{"compound": "near-interface oxygen vacancy at SiO2/4H-SiC(11-20)", "system": "5.0 Å into the amorphous SiO2 from interface 1, total charge 0, reaction: Si-Si + H2 → Si-H + H-Si", "method": "RPBE", "remark": "one path at one site in one model; not checked against measurements", "energy of the reaction-path starting point relative to the neutral site and H2 at infinite separation [eV]": 0.41, "transition-state energy relative to the isolated neutral site and gas-phase H2 [eV]": 2.50, "EFS − E(site⁰) − E(H2, gas) [eV]": -0.06}